Simulation summary

At the HSE level, In_i near the a-HfO₂/a-InGaZn₄O₇ interface (2.7 Å into the amorphous HfO2 from interface 1, bonded to 5 O at charge +3, bonded to 2 Hf + 3 O at charge +1) (remark: one site in one model; one charge is only metastable; not converged with the cell's size; this method missed its lab check; includes rebonding) shows a vertical defect level above the valence band edge of amorphous InGaZn₄O₇, charge state +2 to +3 of 1.67 eV, an E_relax after vertical transition (+2 → +3) of 2.99 eV and a mass-weighted displacement ΔQ between charge states +3 and +2 of 25.5 amu^½ Å.